formula  case  theory  remark  quadrupole coupling constant C_Q of ¹¹⁵In [MHz]
reduced-density amorphous InGaZnO4 (ρ = 5.24 g cm⁻³)  In atom (bonded to 4 O; 2.72 Å from the defect) at an O vacancy holding two H (charge 0; as two H on metals; the missing O was bonded to 1 In, 1 Ga and 1 Zn; nearest metals Ga at 1.7 Å, Zn at 1.8 Å, In at 2.7 Å, Zn at 2.8 Å and In at 3.5 Å)  HSE06 on r2SCAN geometries  such values missed their lab check, which had only other elements; a learned potential made the glass  532